DFT results

[RPBE//rev-vdW-DF2] surface step CH2C(CH)N* + O* → CHC(CH)N* + OH* on the (111) face of molybdenum: barrier height from the separately adsorbed reactants = 1.32 eV
[optB88-vdW//rev-vdW-DF2] surface step CH2C* + O* → CHC* + OH* on the (10-11) face of ruthenium (remark: the same calculation in rev-vdW-DF2 missed its lab check): barrier height from the separately adsorbed reactants = 1.35 eV